DFT results

Cl/Si(100)-(2×1) (two Cl per dimer, one on each atom), one impact of a neutral 75 eV Ar atom, incident along the normal, on a line that passes 1.91 Å from Si 1.2 Å below the top and 0.14 Å from Si 2.5 Å below the top, slab at 0 K by RPBE molecular dynamics (remark: not checked against measurements; one trajectory, not a mean) -> maximum depth d$_{max}$ of Ar below the topmost host atom (negative above it) 4.05 angstrom, peak slab-atom recoil energy 60.81 eV
initially bare TiN(100), after adding 8.4 Cl per nm², one impact of a neutral 50 eV Ar atom, incident along the normal, aimed at a point 0.1 Å from the highest atom, which is Cl, on a line that passes 0.10 Å from Cl 2.2 Å above the top and 0.10 Å from Ti at the top, slab at 0 K by r2SCAN molecular dynamics (remark: one trajectory, not a mean) -> maximum depth d$_{max}$ of Ar below the topmost host atom (negative above it) -3.02 angstrom, closest-approach distance r$_{min}$ of the projectile to any chlorine atom 1.33 angstrom, closest-approach distance r$_{min}$ of the projectile to any titanium atom 3.16 angstrom, largest kinetic energy acquired by a recoiling Ti atom of the target 30.83 eV, largest kinetic energy acquired by a recoiling N atom of the target 8.89 eV, largest kinetic energy acquired by a recoiling Cl atom of the target 26.64 eV
ML WS$_2$, one impact of a neutral 50 eV Ar atom, incident along the normal, aimed at a point 0.1 Å from the highest atom, which is S, on a line that passes 0.10 Å from S at the top and 1.73 Å from W 1.6 Å below the top, slab at 0 K by RPBE molecular dynamics (remark: not checked against measurements; one trajectory, not a mean) -> maximum depth d$_{max}$ of Ar below the topmost host atom (negative above it) -0.66 angstrom, peak slab-atom recoil energy 32.81 eV
rearranged form of amorphous Al2O3 with F, one impact of a neutral 35 eV Ar atom, incident along the normal, aimed at a point 0.1 Å from the highest atom, which is F, on a line that passes 0.07 Å from F 1.3 Å above the top and 0.98 Å from Al at the top, slab at 0 K by r2SCAN molecular dynamics (remark: one trajectory, not a mean; a learned potential made the glass) -> maximum depth d$_{max}$ of Ar below the topmost host atom (negative above it) 0.05 angstrom, closest-approach distance r$_{min}$ of the projectile to any aluminum atom 2.57 angstrom, closest-approach distance r$_{min}$ of the projectile to any fluorine atom 1.43 angstrom, closest-approach distance r$_{min}$ of the projectile to any oxygen atom 2.44 angstrom, largest kinetic energy acquired by a recoiling Al atom of the target 4.85 eV, largest kinetic energy acquired by a recoiling O atom of the target 2.31 eV